Simulation summary

According to DFT-r2SCAN, Zr$_3$Ta$_2$Ga$_3$ in P6$_3$/mcm has a product of resistivity and electron mean free path along the least favourable axis of 33.0 ×10⁻¹⁶ Ω m².
At the DFT-r2SCAN level, LuRuH$_4$ in Ama2 shows a product of resistivity and electron mean free path along the least favourable axis of 257 ×10⁻¹⁶ Ω m².